Simulation summary

1. monoclinic BaMgOSe (space group No. 6): DFT (PBE) density 4.423 g/cm³, mean distance to the nearest neighbour 2.291 Å, lattice constant a 7.133 Å, lattice constant b 3.908 Å, lattice constant c 13.85 Å, β of the conventional cell 93.68 °
2. orthorhombic TaWRe2P4 (space group No. 38): r2SCAN meta-GGA density 12.30 g/cm³, mean distance to the nearest neighbour 2.446 Å, lattice constant a 3.243 Å, lattice constant b 6.349 Å, lattice constant c 11.29 Å, mean distance from the Re site to its 6 nearest neighbours 2.454 Å